formula	symmetry	system	theory	remark	result
YAlO3	Imma	+1.5% [001] uniaxial strain, lateral dimensions fixed	SevenNet-0 (machine-learned potential)	-	energy relative to the unstrained cell 2.750 meV/atom; uniaxial stress, positive in tension 5.561 GPa
CsSnIBr2 perovskite	P4/mmm	+2% uniaxial deformation along [110]	r2SCAN	-	energy relative to the unstrained cell 1.153 meV/atom; uniaxial stress, positive in tension 0.456 GPa
In2AlP3	P3m1	biaxially strained by +2% in the (11-20) plane	PET-OMat-S (machine-learned potential)	-	energy relative to the unstrained cell 8.011 meV/atom; mean in-plane stress, positive in tension 2.586 GPa
chalcopyrite AgInS2	I-42d	+2% biaxial strain in the (110) plane	PET-OMat-S (machine-learned potential)	-	energy relative to the unstrained cell 5.061 meV/atom; mean in-plane stress, positive in tension 1.598 GPa
Sc2GeSiO7	Cm	+0.8% biaxial strain in the (001) plane	HSE06	doubtful: it includes the strain energy of another functional's geometry	energy relative to the unstrained cell -0.170 meV/atom
Cs2TiF6	P-3m1	+1.5% biaxial strain in (0001), no Poisson relaxation	WC	-	energy relative to the unstrained cell 1.859 meV/atom; mean in-plane stress, positive in tension 1.009 GPa
In2GaAs3	P63mc	biaxially strained by -1% in the (0001) plane	LDA	-	energy relative to the unstrained cell 2.185 meV/atom; mean in-plane stress, positive in tension -1.375 GPa
CaMgAsI	Pmm2	+1.5% biaxial strain in (001), no Poisson relaxation	PBE+D3	-	energy relative to the unstrained cell 2.805 meV/atom; mean in-plane stress, positive in tension 0.842 GPa
TiSiC2	P3m1	+2% biaxial strain in (0001), no Poisson relaxation	MACE-MPA-0 (machine-learned potential)	-	energy relative to the unstrained cell 12.26 meV/atom; mean in-plane stress, positive in tension 7.896 GPa
beta-Si3N4	-	biaxially strained by +1% in the (0001) plane	PET-OMat-S (machine-learned potential)	-	energy relative to the unstrained cell 3.472 meV/atom; mean in-plane stress, positive in tension 5.179 GPa
Pb2SnHfO6	R3m	-3% uniaxial deformation along [11-20]	PET-MAD-S 1.6 (machine-learned potential)	-	energy relative to the unstrained cell 8.195 meV/atom; uniaxial stress, positive in tension -6.174 GPa
In6Ga2Te7S	Amm2	-2% uniaxial strain along [100]	r2SCAN	-	energy relative to the unstrained cell 2.285 meV/atom; uniaxial stress, positive in tension -1.145 GPa
Cd4Hg2SSe5	P3m1	biaxially strained by +1.6% in the (11-20) plane	PBE	-	energy relative to the unstrained cell 2.764 meV/atom; mean in-plane stress, positive in tension 1.035 GPa
Ta2Mo2Co11Ni	Amm2	-2.25% biaxial strain in the (001) plane, other dimensions held	PBEsol	doubtful	energy relative to the unstrained cell 25.55 meV/atom
NaBiS2	R-3m	+2.25% biaxial strain in the (0001) plane, other dimensions held	PBE	-	energy relative to the unstrained cell 7.868 meV/atom; mean in-plane stress, positive in tension 2.272 GPa
WSe2	-	2D sheet, in-plane strain: +1%, biaxial	PBE	-	energy relative to the unstrained cell 2.328 meV/atom; mean in-plane stress, positive in tension 1.371 N/m
rock salt ScN	-	biaxially strained by +1.2% in the (001) plane	WC	-	energy relative to the unstrained cell 4.744 meV/atom; mean in-plane stress, positive in tension 5.469 GPa
rock salt PbTe	-	+1% biaxial strain in (001), no Poisson relaxation	PBE	-	energy relative to the unstrained cell 2.288 meV/atom; mean in-plane stress, positive in tension 1.045 GPa
Ti2Co2GeSi	P-6	+3% uniaxial strain along [0001]	PET-OMat-S (machine-learned potential)	-	energy relative to the unstrained cell 5.942 meV/atom; uniaxial stress, positive in tension 4.847 GPa
WMo	Cmmm	biaxially strained by +1.5% in the (010) plane	PBE	doubtful	energy relative to the unstrained cell 9.018 meV/atom
SnSiO4	Cmmm	biaxially strained by -1.6% in the (100) plane	rigid-ion Morse (force field)	-	energy relative to the unstrained cell 6.952 meV/atom; mean in-plane stress, positive in tension -7.063 GPa
Al2AsP	P-4m2	-1% uniaxial strain along [110]	MACE-MPA-0 (machine-learned potential)	-	energy relative to the unstrained cell 0.471 meV/atom; uniaxial stress, positive in tension -0.680 GPa
HfPtSe4	P2/m	+1% biaxial strain in (100), no Poisson relaxation	rVV10	-	energy relative to the unstrained cell 1.932 meV/atom; mean in-plane stress, positive in tension 1.261 GPa
otavite (CdCO3)	-	biaxially strained by +3% in the (0001) plane	CHGNet 0.3.0 (machine-learned potential)	-	energy relative to the unstrained cell 6.680 meV/atom; mean in-plane stress, positive in tension 2.883 GPa